## TiGeO4 (Pmmm), uniaxial [100] strain of -1%
DFT-HSE06 results
calculated VBM–CBM gap: 3.03 eV